Calculated properties

aqueous conversion of [Zr(C2O4)2(OH)(H2O)3]⁻ (dodecahedral, singlet, ligand bound by 4 carboxyl O) to [Zr(C2O4)2(OH)(H2O)2]⁻ (pentagonal bipyramidal, singlet, ligand bound by 4 carboxyl O), balanced by liquid water; ligand, in any protonation state: oxalate by r²SCAN-D4/SMD//B3LYP-D4 with no outer waters (remark: not checked against measurements) -> standard Gibbs energy change at 25 °C -10.3 kJ mol⁻¹
HfSiO4 in I41/amd, Co on Hf's site, charge 0, spin 5/2, about Cs symmetry, nucleus: O with 1 Si at 1.64 Å, 1 Co at 2.12 Å and 1 Hf at 2.22 Å, 2.12 Å from the atom with the most spin by r²SCAN on HSE06 geometries (remark: in a test radical the isotropic part was over 25% off the all-electron value) -> isotropic ¹⁷O hyperfine constant A_iso -14.9 MHz, ¹⁷O anisotropic hfi parameter (A∥ − a)/2 -2.19 MHz